r²SCAN+rVV10 gives Tl2CdCl8 in C2/m (orbitals: Cd Cl Tl) a relative Tl-p weight at the conduction band edge of the isolated layer of 0.00 %.